First-principles data

As1 Cl2 Cs1 Sr2 [P-6m2, No. 187] by DFT-PBE -> electron effective mass 0.29 m_e
Al1 C2 La6 Zn1 [P4/mmm, No. 123] by DFT-PBE -> density of states within about 0.2 eV of the Fermi level 1.050 states/eV per atom
Ge1 Pd2 Ru2 Si1 [P-6m2, No. 187] by DFT (LDA) -> density of states within about 0.2 eV of the Fermi level 0.701 states/eV per atom
ordered Ge0.5Si0.5S2 [I-4, No. 82] by DFT-PBEsol -> shear modulus (Hill average) 16.72 GPa, Young's modulus (Hill average) 40.75 GPa, elastic constant C11 47.63 GPa, elastic constant C12 -2.39 GPa, elastic constant C13 24.52 GPa
ordered TiSi0.5Ge0.5 [C2/m, No. 12], (001) plane strained biaxially by +2.4%, remaining dimensions unchanged by PET-MAD-S 1.6 (machine-learned potential) -> energy relative to the unstrained cell 14.15 meV/atom, mean in-plane stress, positive in tension 5.897 GPa
Ge5SiP6 [Cm], -1.2% uniaxial strain along [100] by PBE0@PBE -> calculated band gap 1.23 eV
ordered GeS0.5Te0.5 [Cm, No. 8], +1% equibiaxial strain in (001) by DFT-r2SCAN -> strain normal to the (001) plane -0.873 %
ordered Hf0.8Zr0.2N [Immm, No. 71], +0.5% equibiaxial strain in (001) by PET-OMAD-S (machine-learned potential) -> volume 11.5 Å³/atom
PbSrHfNbO6 [F-43m] by PW91 -> density of states within about 0.2 eV of the Fermi level 0.331 states/eV per atom
Bi2 Mn1 S4 [R-3m, No. 166] by optB88-vdW -> magnetic moment 0.71 μB/atom
ordered Sc0.5In0.5N [R-3m, No. 166] by PET-OMAD-S (machine-learned potential) -> bulk modulus 178 GPa
ScTeCl, sheet by DFT-HSE06 -> electron affinity 4.54 eV